Calculations on the (001) surface of alpha-cristobalite SiO2 (P4_12_12) (film thickness 8.8 Å) with DFT (PBEsol) yield a surface formation energy of 2.0 J/m². In the lab, SiO2 (amorphous) shows a mean surface energy of 0.259 J/m² (296 K, surface enthalpy, dried precipitated silica gel, heat of solution calorimetry).

Calculations on the (100) surface of SrRhGa3 (I4mm) (film thickness 10.8 Å) with r2SCAN+SOC (remark: doubtful: it includes the strain energy of another functional's geometry) yield a surface formation energy of 1.0 J/m².